Calculations on a surface Mo atom (bonded to H and 10 Mo; level with the adsorbate-free surface's top heavy atom; one of 4 alike) beside the adsorbed product of the step H2 → H* + H* (H2 dissociates at a bond to H) on clean (110) surface of molybdenum (coverage 0.89 per nm²) with r2SCAN+rVV10 (remark: the product may have lower forms) yield a Mo–H bond length of 2.03 Å, a shortest Mo–Mo bond length of 2.67 Å and a largest bond length d(Mo–Mo) of 3.14 Å.